Calculated properties

With DFT-r2SCAN, we obtain for Y2Se2S [Cmcm] a d_NN(Y–S) of 2.69 angstrom and a d_NN(Y–Se) of 2.84 angstrom.